Task: estimate the r²SCAN result for interstitial Cu in amorphous Al2SiO5 (mean over sites) (remark: the same calculation in HSE06 failed its lab check; a learned potential made the glass).
Answer: transition level above valence band (+2/+1) 0.54 eV, transition level above valence band (+1/0) 3.72 eV, transition level above valence band (0/-1) 2.79 eV and transition level above valence band (+1/-1) 3.25 eV

Q: What does r2SCAN+rVV10 give for amorphous Si54K30Na16 oxide (remark: a learned potential made the glass; the cells have voids)?
A: The density is 2.38 g/cm³.

Q: What does r2SCAN with HSE06's shift give for amorphous Ge25Si25Te28Se22 (remark: a learned potential made the glass; this method failed a lab check: Tauc gap, between like materials)?
A: The calculated Tauc gap is 0.988 eV.

Task: estimate the r2SCAN with HSE06's shift result for melt-quenched amorphous Ta-Ti-Si-O (cation ratio Ta:Ti:Si = 54:28:18) (remark: a learned potential made the glass).
Answer: calculated Tauc gap 4.539 eV and refractive index at 633 nm 2.037

Q: What does r2SCAN with HSE06's shift give for melt-quenched amorphous Si-Al-Ca-O (cation ratio Si:Al:Ca = 38:37:25) (remark: a learned potential made the glass)?
A: The calculated Tauc gap is 6.178 eV and the refractive index at 633 nm is 1.603.

Task: estimate the r2SCAN+rVV10 result for melt-quenched amorphous Si$_{0.761}$N$_{0.239}$:H (8 at.% H, density 2.144 g/cm³) (remark: a learned potential made the glass).
Answer: harmonic heat capacity (500 K) 0.923 J/(g K) and harmonic heat capacity (600 K) 0.963 J/(g K)

Task: estimate the r2SCAN+rVV10 result for melt-quenched amorphous Si-La-Ti-O (cation ratio Si:La:Ti = 67:19:14) (remark: a learned potential made the glass).
Answer: harmonic heat capacity (500 K) 0.724 J/(g K) and harmonic heat capacity (600 K) 0.764 J/(g K)

Q: What does r2SCAN+rVV10 give for amorphous Al58Mg21Ti21 oxide (remark: a learned potential made the glass)?
A: The mean Born charge (Al) is 2.86 e, the mean Born charge (Mg) is 2.11 e, the mean Born charge (O) is -1.98 e and the mean Born charge (Ti) is 4.12 e.

Task: estimate the r2SCAN+rVV10 result for melt-quenched amorphous Ta-Al-Zr-Hf-O (cation ratio Ta:Al:Zr:Hf = 43:23:18:16) (remark: a learned potential made the glass; this method failed its lab check; its conductivities tend to be low).
Answer: Allen-Feldman thermal conductivity (600 K) 0.903 W/(m K)

Q: What does r2SCAN with HSE06's shift give for amorphous Zr39Hf31La30 oxide (remark: a learned potential made the glass)?
A: The calculated Tauc gap is 5.209 eV and the refractive index at 633 nm is 2.144.

Q: What does r2SCAN+rVV10 give for melt-quenched amorphous Si$_{28.5}$Ca$_{14.7}$O$_{27.3}$N$_{29.6}$ (remark: a learned potential made the glass; this method failed its lab check; its conductivities tend to be low)?
A: The Allen-Feldman thermal conductivity (100 K) is 0.445 W/(m K), the Allen-Feldman thermal conductivity (150 K) is 0.644 W/(m K), the Allen-Feldman thermal conductivity (200 K) is 0.783 W/(m K), the Allen-Feldman thermal conductivity (250 K) is 0.881 W/(m K), the Allen-Feldman thermal conductivity (400 K) is 1.05 W/(m K) and the Allen-Feldman thermal conductivity (500 K) is 1.11 W/(m K).

Task: estimate the r2SCAN+rVV10 result for melt-quenched amorphous Zr-Ti-Nb-O (cation ratio Zr:Ti:Nb = 43:38:19) (remark: a learned potential made the glass; this method failed its lab check; its conductivities tend to be low).
Answer: Allen-Feldman thermal conductivity at 300 K 1.03 W/(m K) and thermal diffusivity at 300 K 0.412 mm²/s